Simulation summary

formula	symmetry	functional	remark	net moment [μB/atom]
Co2BPSe6	P-31m	r²SCAN+rVV10	-	0.00
Ag3GaSiO5	C2/c	r2SCAN	-	0.00
BaCoPtO4	Pmc21	r²SCAN+U	-	0.00
Li2MnRh2O5	P3m1	r²SCAN+U	-	0.00
Ni2C	R-3m	r2SCAN	the magnetic order is undecided	0.51
YNiTiS5	P3	r²SCAN+rVV10	-	0.04
Th3Mn3Fe8B4	P6/mmm	r2SCAN	the magnetic order is undecided	1.27
Ti3Cu2Al	Fd-3m	r2SCAN	-	0.49
Na2Ca6Mg3MnIr4O24	P-1	r2SCAN	-	0.07
HfFe3Ag2As4	P2_1/m	r²SCAN+rVV10	-	0.31
FeGa2Al6	P-62m	r2SCAN	-	0.00
Sb2SiS5	C2/c	r²SCAN+rVV10	-	0.00